According to r2SCAN+rVV10, AlLaS$_8$Ta$_2$ (Cm) has an electron effective mass m* of 0.80 m_0.

According to DFT-LDA, ordered Hf$_{0.25}$Ti$_{0.75}$O$_2$ (C222) (+2.25% uniaxial strain along [100]) has an electron effective mass m* of 0.60 m_0.

According to DFT (PBEsol), CdMgO$_3$Zn (P3m1) (-2% biaxial strain in the (11-20) plane) has an electron effective mass m* of 0.21 m_0.

At the r2SCAN meta-GGA level, Cl$_2$IK$_3$ (P$\bar{6}$m2) (at 6 GPa) shows an electron effective mass m* of 0.44 m_0.

At the GFN1-xTB (tight binding) level, willemite-II N$_4$Si$_3$ (+1% biaxial strain in the (111) plane) shows an electron effective mass m* of 0.70 m_0. In experiments on N4Si3 (amorphous), the electron mass is 0.5 m_e (film, approximate value).

At the WC level, Ba$_3$NiO$_9$Ta$_2$ (P$\bar{3}$m1) (remark: doubtful) shows an electron effective mass m* of 1.27 m_0.

According to rev-vdW-DF2, B$_2$GaN$_3$ (C2/m) has an electron effective mass m* of 0.60 m_0.

According to AM05, thortveitite-type In$_2$O$_7$Si$_2$ (+2.25% biaxial strain in the (100) plane) has an electron effective mass m* of 0.34 m_0.

According to PBEsol+D3(BJ), Cs$_2$Se$_3$Si (C2/m) (+5.4% shear strain between [001] and [010]) (remark: doubtful: the differences between the cells may be largely numerical noise or rounding) has an electron effective mass m* of 1.21 m_0.

At the DFT (PBEsol) level, MgO$_7$Zn$_6$ (C2/m) (-2.4% uniaxial strain along [010]) shows an electron effective mass m* of 0.21 m_0.

According to optB88-vdW, Si7Ge4Sn3 (Cm) has an electron effective mass m* of 0.14 m_0.

According to MS2, Cu$_2$O (Pn$\bar{3}$m) (-1.2% biaxial strain in the (001) plane) has an electron effective mass m* of 0.97 m_0. In the lab, unstrained Cu2O (Pn-3m) shows an electron mass of 0.96 m_e.